Simulation summary

Crystal  Case  Method  Remark  Result
amorphous In-Ga oxide (In:Ga = 1:2)  O atom (bonded to 2 In and 1 Ga; 3.37 Å from the defect) at interstitial H (charge -1; as a hydroxyl; nearest metals Ga at 2.4 Å, Ga at 2.5 Å, Ga at 2.6 Å, Ga at 2.6 Å and In at 2.8 Å)  r2SCAN  such values missed their lab check; a learned potential made the glass; metals trap two of the electrons, and in HSE06 such forms are almost never as stable as charge +1; includes a lasting rearrangement of the glass  ¹⁷O NMR quadrupolar coupling parameter C_Q 3.79 MHz; quadrupole asymmetry parameter η 0.32
amorphous gallium zinc oxide with an atomic Ga:Zn ratio of 1:5  O atom (bonded to 4 Zn; 2.62 Å from the defect) at interstitial H (charge -1; as H on metal; nearest metals Zn at 1.6 Å, Zn at 1.7 Å, Zn at 3.1 Å, Zn at 3.5 Å and Ga at 3.5 Å)  LAK on r2SCAN geometries  such values missed their lab check; a learned potential made the glass; usually not the lowest form at this charge; includes a lasting rearrangement of the glass  ¹⁷O NMR quadrupolar coupling parameter C_Q 2.26 MHz
amorphous In2O3  O atom (bonded to 4 In; 2.62 Å from the defect) at an O vacancy (charge +2; the missing O was bonded to 4 In; nearest metals In at 2.5 Å, In at 2.5 Å, In at 2.5 Å, In at 2.7 Å and In at 3.5 Å)  LAK on r2SCAN geometries  such values missed their lab check; a learned potential made the glass; the sign means little, as η is near 1  ¹⁷O NMR quadrupolar coupling parameter C_Q -1.49 MHz
amorphous InGaZnO4 (a-InGaZnO4)  O atom (bonded to 1 In and 2 Zn; 3.78 Å from the defect) at an O vacancy holding one H (charge -1; as H on metal; the missing O was bonded to 2 Ga and 1 Zn; nearest metals Ga at 1.5 Å, Ga at 1.5 Å, Zn at 2.0 Å, Zn at 3.8 Å and In at 3.8 Å)  LAK on r2SCAN geometries  such values missed their lab check; a learned potential made the glass; metals trap two of the electrons, and in HSE06 such forms are almost never as stable as charge +1  ¹⁷O NMR quadrupolar coupling parameter C_Q 4.65 MHz
amorphous mixed oxide of indium, gallium and zinc in the atomic proportions 2:1:2  O atom (bonded to 3 In; 3.34 Å from the defect) at an O vacancy (charge +2; the missing O was bonded to 2 In and 1 Ga; nearest metals Ga at 2.0 Å, In at 2.2 Å, In at 2.5 Å, Ga at 3.3 Å and Zn at 3.6 Å)  HSE06 on r2SCAN geometries  such values missed their lab check; a learned potential made the glass; includes a lasting rearrangement of the glass  ¹⁷O NMR quadrupolar coupling parameter C_Q 5.44 MHz
amorphous gallium zinc oxide with an atomic Ga:Zn ratio of 1:1  O atom (bonded to 1 Ga and 2 Zn at 1.83 to 1.98 Å), defect-free, melt-quenched sample 4  r2SCAN  such values missed their lab check; a learned potential made the glass  ¹⁷O NMR quadrupolar coupling parameter C_Q 4.83 MHz; quadrupole asymmetry parameter η 0.05
amorphous gallium zinc oxide with an atomic Ga:Zn ratio of 5:1  O atom (bonded to 3 Ga; to 4 Ga without the defect; 2.30 Å from the defect) at an O vacancy holding one H (charge -1; as H on metal; the missing O was bonded to 2 Ga and 2 Zn; nearest metals Zn at 1.6 Å, Ga at 1.8 Å, Ga at 2.1 Å, Zn at 2.2 Å and Ga at 3.2 Å)  HSE06 on r2SCAN geometries  such values missed their lab check; a learned potential made the glass; metals trap two of the electrons  ¹⁷O NMR quadrupolar coupling parameter C_Q 4.51 MHz
amorphous indium zinc oxide with an atomic In:Zn ratio of 1:1  O atom (bonded to 1 In and 3 Zn; 3.32 Å from the defect) at interstitial H (charge -1; as a hydroxyl; nearest metals Zn at 2.5 Å, Zn at 2.5 Å, In at 2.6 Å, In at 2.9 Å and In at 3.1 Å)  LAK on r2SCAN geometries  such values missed their lab check; a learned potential made the glass; it may ionize in a larger cell; metals trap two of the electrons, and in HSE06 such forms are almost never as stable as charge +1; includes a lasting rearrangement of the glass  ¹⁷O NMR quadrupolar coupling parameter C_Q -2.54 MHz
amorphous In-Ga oxide (In:Ga = 1:1)  O atom (bonded to 3 In and 1 Ga; 3.84 Å from the defect) at an O vacancy (charge +2; the missing O was bonded to 1 In and 2 Ga; nearest metals Ga at 2.2 Å, Ga at 2.3 Å, In at 2.5 Å, Ga at 2.8 Å and Ga at 3.6 Å)  r2SCAN  such values missed their lab check; a learned potential made the glass  ¹⁷O NMR quadrupolar coupling parameter C_Q 2.00 MHz; quadrupole asymmetry parameter η 0.82
amorphous indium zinc oxide with an atomic In:Zn ratio of 1:2  O atom (bonded to 3 Zn; to 1 In and 3 Zn without the defect; 3.32 Å from the defect) at interstitial H (charge -1; as H on metal; nearest metals Zn at 1.6 Å, In at 1.9 Å, Zn at 2.1 Å, Zn at 2.6 Å and Zn at 3.2 Å)  LAK on r2SCAN geometries  such values missed their lab check; a learned potential made the glass; usually not the lowest form at this charge  ¹⁷O NMR quadrupolar coupling parameter C_Q -3.07 MHz
amorphous In-Ga oxide (In:Ga = 2:1)  O atom (bonded to 1 In and 2 Ga; 3.14 Å from the defect) at an O vacancy (charge 0; the missing O was bonded to 2 In and 2 Ga; nearest metals In at 1.7 Å, Ga at 1.7 Å, In at 2.1 Å, Ga at 2.9 Å and Ga at 3.6 Å)  r2SCAN  such values missed their lab check; a learned potential made the glass; includes a lasting rearrangement of the glass; the sign means little, as η is near 1  ¹⁷O NMR quadrupolar coupling parameter C_Q 4.63 MHz; quadrupole asymmetry parameter η 0.93
amorphous mixed oxide of indium, gallium and zinc in the atomic proportions 3:1:1  O atom (bonded to 3 In and 1 Ga; 3.54 Å from the defect) at an O vacancy holding one H (charge +1; as H on metal; the missing O was bonded to 4 In; nearest metals In at 2.1 Å, In at 2.2 Å, In at 2.6 Å, In at 2.6 Å and In at 3.7 Å)  r2SCAN  such values missed their lab check; a learned potential made the glass  ¹⁷O NMR quadrupolar coupling parameter C_Q 2.59 MHz; quadrupole asymmetry parameter η 0.39
amorphous mixed oxide of indium, gallium and zinc in the atomic proportions 5:1:6  O atom (bonded to 2 In and 2 Zn; 3.31 Å from the defect) at an O vacancy holding two H (charge +2; as one H on metal and a hydroxyl; the missing O was bonded to 2 In and 1 Ga; nearest metals Ga at 1.8 Å, In at 2.3 Å, In at 2.4 Å, Zn at 3.4 Å and Zn at 3.7 Å)  r2SCAN  such values missed their lab check; a learned potential made the glass  ¹⁷O NMR quadrupolar coupling parameter C_Q -3.11 MHz; quadrupole asymmetry parameter η 0.73
amorphous mixed oxide of indium, gallium and zinc in the atomic proportions 1:4:1  O atom (bonded to 3 Ga and 1 Zn; 3.49 Å from the defect) at an O vacancy holding two H (charge +2; as one H on metal and a hydroxyl; the missing O was bonded to 3 Ga and 1 Zn; nearest metals Ga at 1.8 Å, Ga at 2.0 Å, Ga at 2.4 Å, Zn at 2.7 Å and Ga at 3.5 Å)  r2SCAN  such values missed their lab check; a learned potential made the glass  ¹⁷O NMR quadrupolar coupling parameter C_Q -3.34 MHz; quadrupole asymmetry parameter η 0.14
amorphous indium zinc oxide with an atomic In:Zn ratio of 1:5  O atom (bonded to 1 In and 3 Zn; 3.46 Å from the defect) at interstitial H (charge +1; as a hydroxyl; nearest metals Zn at 2.3 Å, Zn at 2.4 Å, Zn at 2.8 Å, Zn at 2.8 Å and Zn at 2.8 Å)  LAK on r2SCAN geometries  such values missed their lab check; a learned potential made the glass  ¹⁷O NMR quadrupolar coupling parameter C_Q 1.39 MHz
amorphous indium zinc oxide with an atomic In:Zn ratio of 1:3  O atom (bonded to 1 In and 2 Zn; 3.47 Å from the defect) at an O vacancy holding one H (charge -1; as H on metal; the missing O was bonded to 1 In and 3 Zn; nearest metals Zn at 1.5 Å, Zn at 1.9 Å, In at 2.2 Å, Zn at 2.7 Å and Zn at 2.9 Å)  LAK on r2SCAN geometries  such values missed their lab check; a learned potential made the glass; it may ionize in a larger cell; metals trap two of the electrons, and in HSE06 such forms are almost never as stable as charge +1  ¹⁷O NMR quadrupolar coupling parameter C_Q 4.06 MHz